First-principles data

Task: estimate the DFT-r2SCAN result for B2ISc2 [P63/mmc, #194].
Answer: formation energy per atom -0.71 eV atom⁻¹

Task: estimate the DFT-HSE06 result for Ni3O8Zn2 [C2/m, #12].
Answer: calculated energy gap 2.40 eV

Task: estimate the DFT-r2SCAN result for a hydrogen interstitial defect in Al2BeN4Sn [I-42m, #121].
Answer: H binding energy (one added atom) -2.14 eV and effective volume of one added hydrogen atom 7.6 Å^3

Q: What does BEEF-vdW, on RPBE's structures give for the (111) surface plane of GaO8Pd6 [Fm-3m, #225] (slab: large)?
A: The adsorption energy ΔE_ads of OH calculated with the BEEF-vdW functional is 0.44 eV, the adsorption energy ΔE_ads of OOH calculated with the BEEF-vdW functional is 3.17 eV and the BEEF-vdW adsorption energy difference (OH minus OOH) is -2.73 eV.

Task: estimate the DFT-r2SCAN result for the (110) surface of Ba2HfZrN4 [I-4].
Answer: surface formation energy 1.36 J/m2

Task: estimate the r²SCAN+U result for the (0001) surface of Al4Mo2O9 [P-3c1].
Answer: surface formation energy 1.92 J/m2

Task: estimate the DFT-r2SCAN result for CuMg13HfTaMo4N20 [P21].
Answer: K0 126 GPa

Task: estimate the DFT-r2SCAN result for the (110) surface plane of BeN4Si2Zn [Pc, #7] (remark: may be polar).
Answer: surface formation energy 2.18 J/m2